Computed values

Co2Ge in Pnma, (100) surface, 9.9 Å film; PBEsol; total magnetic moment per atom 0.54 Bohr magnetons per atom
Heusler Co2MnGa in Fm-3m; PBEsol; cell volume per atom 11.2 A^3/atom
tetragonal CoNi₂Pt(110) surface in P4mm, 7.4-Å-thick slab; HSEsol; electron work function 4.85 eV
rhombohedral IrPt(10-11) surface in R-3m, 7.1-Å-thick slab; PBEsol; density of electronic states g(E) within roughly 0.2 eV on either side of the Fermi level 1.468 states/eV per atom